At the HSE06 level, Zn on Al's site next to Zr on Al's site in α-Al2O3 (space group R-3c) (charge -1, spin 1/2, about C1 symmetry, nucleus: Zr with 6 O at 1.96 to 2.23 Å, part of the defect and with the most spin) (remark: hardly checked against measurements for such a metal; much of the isotropic part may be the PAW potential's error; the isotropic part is numerically unsure by about 3 MHz; the orbital term is left out, and may be large; the isotropic part lacks core polarization) shows an isotropic ⁹¹Zr hyperfine coupling a of 137 MHz.
At the RPBE//r²SCAN+rVV10 level, the removal of one surface atom as AlF3(g) on F adsorbed on clean AlN(10-10), coverage 13.0 nm⁻² (0.93 nm² surface cell) (remark: not checked against measurements; a rebuilt layer, which a real surface needn't reach; an upper bound; not fully relaxed) shows a removal energy (at the easiest site found, with any ligands taken from the surface) of 2.41 eV.
According to r2SCAN, Ga on In's site next to a vacancy of In in bixbyite In2O3 (space group Ia-3) (in its lowest form at each charge) (remark: the supercell may bias an open shell's anisotropy; not checked against measurements) has a lowest principal value of the elastic dipole (positive if it expands the crystal) (charge 0) of -10.8 eV, a middle principal value of the elastic dipole (positive if it expands the crystal) (charge 0) of -6.8 eV and a highest principal value of the elastic dipole (positive if it expands the crystal) (charge 0) of -3.5 eV.
At the r²SCAN ΔSCF on r²SCAN+rVV10 geometries level, a C atom (in C8H24N4Ta; bonded to 3 H and N; one of 8 alike) of the adsorbed product of the step Ta(NMe2)5 → Ta(NMe2)4* + NMe2* on bare (-111) surface of monoclinic HfO2 (surface coverage 0.76 nm⁻²) (remark: its lab check passed, but had no case like this; the product may have lower forms) shows a core-level C 1s binding energy (from the vacuum level of the adsorbate-free surface, calibrated to one measured line) of 290.92 eV.
According to G0W0@ωB97X-D3(BJ)//ωB97X-D3(BJ), gaseous InF3(NHMe2) (name: (dimethylamine)trifluoroindium) (remark: not checked against measurements) has a binding energy of occupied level 2 (counted from the highest, with levels of like energy grouped) of 13.0 eV, a binding energy of occupied level 3 (counted from the highest, with levels of like energy grouped) of 13.3 eV, a binding energy of occupied level 4 (counted from the highest, with levels of like energy grouped) of 13.7 eV, a binding energy of occupied level 5 (counted from the highest, with levels of like energy grouped) of 14.0 eV, a binding energy of occupied level 6 (counted from the highest, with levels of like energy grouped) of 14.9 eV and a binding energy of occupied level 7 (counted from the highest, with levels of like energy grouped) of 15.5 eV.
At the r²SCAN on HSE06 geometries level, the complex formed by vanadium substituting for silicon and fluorine substituting for carbon in 4H-SiC (4H polytype, charge +3, spin 1/2, on the quasi-cubic site of C and the quasi-cubic site of Si, about C1 symmetry, nucleus: C with 3 Si at 1.86 to 1.89 Å and 1 V at 1.91 Å, 1.91 Å from the atom with the most spin) (remark: in a test radical the isotropic part was over 25% off the all-electron value) shows an isotropic ¹³C hyperfine coupling a of -13.8 MHz and an axial ¹³C hyperfine coupling b (A∥ = a + 2b) of 1.72 MHz.
According to r²SCAN on HSE06 geometries, cobalt substituting for silicon in Si2N2O (space group Cmc2_1) (charge 0, spin 5/2, about C1 symmetry, nucleus: Si with 1 O at 1.62 Å and 3 N at 1.71 to 1.73 Å, 2.98 Å from the atom with the most spin) has a net spin on the atom (in its Voronoi cell) of 0.018 electrons.
At the rev-vdW-DF2//r²SCAN+rVV10 level, the etch step CH3F(g) → CH3 (on 1 O) + F (on 1 Ge) (CH3F breaking its C-F bond) on bare rutile GeO2(110) slab (1.07 nm² surface cell) (remark: not checked against measurements; sensitive to the slab's thickness) shows an activation barrier (from the adsorbed state) of 1.45 eV, a transition-state energy (relative to the separated reactants) of 0.79 eV and a reverse barrier of 2.52 eV.
At the r²SCAN ΔSCF level, an Al atom (bonded to 8 Ti at 2.65 to 2.81 Å and 1 Y at 3.41 Å; bonded to the added Y; 0.3 Å into the electrode from the electrode's outer plane) at Y on Hf's site (2.9 Å into the monoclinic HfO2(001) from the electrode's outer plane) in a stack of (001)-oriented monoclinic HfO2 between (001)-oriented Ti3AlC electrodes (remark: atoms' shifts narrowly missed their lab check; one small model of the interface; the stack's own moments are left out) shows a core-level Al 2p binding energy (from the Fermi level, calibrated to one measured line) of 71.48 eV.
According to r²SCAN+rVV10//rev-vdW-DF2, the reaction SiH2Cl2* → SiH2Cl* + Cl* on Si-terminated IrSi(011) (axes b < a < c) precovered with 2.5 CH2CHCH2 per nm² (surface cell area 1.57 nm²) (remark: not checked against measurements) has a reaction energy (each species adsorbed separately) of -1.66 eV.
According to r2SCAN, V_O near the a-Al2O3/a-InGaZn4O7 interface (z = 0.4 Å into amorphous Al2O3, with z = 0 at interface 2) (remark: one site in one model; a metastable level in HSE06; the defect moves or rebonds away from this site; the same calculation in HSE06 missed its lab check) has a transition level above valence band of amorphous InGaZn4O7 (+1/0) of 0.50 eV.
According to PBEsol ΔSCF on r²SCAN+rVV10 geometries, a Si atom (in C3H9Si; bonded to 3 C, and to F of the surface) of reacted SiMe3Cl (split into C3H9FSi (with F from the slab, with no bond to the surface) and Cl (on Zn)) on fluorinated wurtzite ZnO(0001), with 5.6 bridging F per nm² (surface coverage 0.92 nm⁻²) (remark: not checked against measurements; the slab has an unscreened polarization field; other products may be lower) has a core-level Si 2p3/2 binding-energy shift (relative to Si bonded to 3 C and Cl in gaseous SiMe3Cl) of 0.06 eV.
At the optB88-vdW//rev-vdW-DF2 level, the reaction Si2H6* → SiH3SiH2* + H* on Co/Si-terminated CoSi(100) precovered with 3.4 CH2CHCH2 per nm² (1.17 nm² cell) (remark: the same calculation in rev-vdW-DF2 missed its lab check on clean surfaces' barriers; the layer rearranges into a higher form than its reference, and a lower one may exist) shows a reverse activation barrier from the separately adsorbed products of 0.04 eV, an energy of the transition state relative to the gas-phase reactant of -1.38 eV and an energy of the transition state less that on the clean surface, both relative to the gas of 0.45 eV.
According to RPBE on r²SCAN geometries, interstitial nickel (Ni_i) diffusion in Ta4N3 (space group I4/mmm) (vacancy-ordered rock-salt structure) (remark: not checked against measurements; a lower path may be missing) has a migration barrier (within the (001) plane) of 3.95 eV, a upper bound on the migration barrier (in all three dimensions) of 4.04 eV and a solution energy at the highest saddle (against bulk Ni) of 6.29 eV.
At the HSE06 level, W_Zn + H near the interface of amorphous HfO2 on amorphous InGaZn4O7 (z = 0.3 Å into amorphous HfO2, with z = 0 at interface 1) (remark: one site in one model; includes a wider rearrangement of the stack; the passivant doesn't stay bonded at the defect; not checked against measurements) shows a binding energy (positive if bound) relative to interstitial H 5.8 Å into the amorphous InGaZn4O7 (Fermi level at the VBM of amorphous InGaZn4O7) of 0.00 eV, a binding energy (positive if bound) relative to interstitial H 5.8 Å into the amorphous InGaZn4O7 (Fermi level at mid-gap of amorphous InGaZn4O7) of 0.00 eV and a binding energy (positive if bound) relative to interstitial H 5.8 Å into the amorphous InGaZn4O7 (Fermi level at the CBM of amorphous InGaZn4O7) of 0.00 eV.
At the HSE06 on r²SCAN geometries level, a Ga atom (neighbours O at 1.81, 1.81, 1.82 and 1.96 Å; nearest metal Ga at 3.10 Å; 3.5 Å from the defect) at an O vacancy with one H 3.0 Å away (charge 0; as H on metal; the missing O was bonded to 3 Ga; the metals nearest to the vacant site are Ga at 1.6 Å, Ga at 1.8 Å, Ga at 2.2 Å, Ga at 3.5 Å and Ga at 3.5 Å) in amorphous In-Ga oxide (In:Ga = 1:5) (remark: not checked against measurements; a learned potential made the glass; this method's Ga and In couplings were 30 to 70% too small in two measured radicals; the isotropic part lacks core polarization; this form is never the stable one in HSE06) shows an isotropic ⁶⁹Ga hyperfine coupling of 47.7 MHz, a principal ⁶⁹Ga hyperfine value (smallest in size) of 43.8 MHz, a principal ⁶⁹Ga hyperfine value (middle in size) of 44.1 MHz and a principal ⁶⁹Ga hyperfine value (largest in size) of 55.2 MHz.
At the rev-vdW-DF2 level, the decomposition of adsorbed AlH to Al and H adatoms over aluminum-terminated NiAl(100) (remark: this method puts whole depositions too far uphill) shows a reaction energy (each species adsorbed separately) of -0.28 eV.
According to r²SCAN+rVV10, N/α-quartz SiO2(0001) (single adatom, bare siloxane-terminated surface) (remark: not checked against measurements; the adatom is metastable, as it's lower once it enters or rearranges the surface) has an adsorption energy from the free atom (negative if bound) of -0.074 eV.
According to HSE06 on r²SCAN geometries, a Ga atom (bonded to 4 O; 3.86 Å from the defect) at interstitial H (charge +1; as a hydroxyl; nearest metals Zn at 2.5 Å, Zn at 2.5 Å, Ga at 2.5 Å, In at 2.7 Å and In at 3.2 Å) in amorphous In-Ga-Zn oxide (In:Ga:Zn = 2:1:2) (remark: such values missed their lab check; a learned potential made the glass) has a quadrupole coupling C_Q of ⁷¹Ga of 9.7 MHz.
At the r2SCAN level, the complex formed by sulfur substituting for nitrogen and oxygen substituting for nitrogen in BN (space group F-43m) (net charge 0 e) (remark: such values missed their lab check) shows an initial-state N 1s binding-energy shift from the perfect crystal (mean over 2 atoms 2.2 Å from the defect's centre) of 0.34 eV, an initial-state N 1s binding-energy shift from the perfect crystal (mean over 2 atoms 2.7 Å from the defect's centre) of 0.28 eV, an initial-state N 1s binding-energy shift from the perfect crystal (mean over 2 atoms 3.2 Å from the defect's centre) of -0.25 eV and an initial-state N 1s binding-energy shift from the perfect crystal (one atom 3.7 Å from the defect's centre) of -2.25 eV.
At the r²SCAN ΔSCF on r²SCAN+rVV10 geometries level, a C atom (bonded to 3 H and Al) of intact adsorbed AlMeCl2 on H/Ru(0001) (1 ML, fcc hollow) (surface coverage 0.99 nm⁻²) (remark: its lab check passed, but had no case like this) shows a core-level C 1s binding energy (from the Fermi level, calibrated to one measured line) of 282.56 eV.
According to TASK, oxygen vacancy near the interface of (0001)-oriented GaN with HfO2 (a-HfO2/GaN(000-1) N-face, interface 2, 2.1 Å into the a-HfO2, site bonded to 3 Hf) (remark: one site in one model; shallow levels aren't counted; a lower structure may be missing) has a stable charge with the Fermi level at the VBM of GaN of 2 e and a stable charge with the Fermi level at the CBM of GaN of 0.00 e.
At the HSE06 on r²SCAN geometries level, an O atom (bonded to 4 In at 2.25 to 2.40 Å) in amorphous 10:1:1 indium-gallium-zinc oxide (defect-free quenched configuration #6) (remark: such values missed their lab check; a learned potential made the glass) shows a quadrupole coupling C_Q of ¹⁷O of -3.30 MHz.
According to DD-PBE0 on HSE06 geometries, the complex formed by an oxygen monovacancy and calcium substituting for yttrium in cubic Y2O3 (space group Ia-3) (charge 0, spin 1/2, on the Y site with 6 O at a mean 2.28 Å, about C1 symmetry, nucleus: Y with 5 O at 2.17 to 2.31 Å, 3.71 Å from the atom with the most spin) (remark: the isotropic part lacks core polarization) has an isotropic ⁸⁹Y hyperfine coupling a of -27.2 MHz and an axial ⁸⁹Y hyperfine coupling b (A∥ = a + 2b) of -4.17 MHz.